Simulation summary

initially bare Mo(110), then modified (added N: 3.6 per nm²), recoil ejection of Mo from the surface, kick along the outward normal to the Mo atom, which has 10 Mo-Mo and 1 Mo-N bonds to the surface and lies 1.08 Å below the highest atom, 0.84 nm² cell at 0 K, one trajectory after a recoil of 11.49 eV by r2SCAN molecular dynamics -> local magnetic moment in the atomic spheres of the Mo at 100.73 fs 4.13 μ_B, local magnetic moment in the atomic spheres of the Mo at 131.6 fs 4.41 μ_B, local magnetic moment in the atomic spheres of the Mo at 170.08 fs 4.48 μ_B, local magnetic moment in the atomic spheres of the Mo at 226.22 fs 4.54 μ_B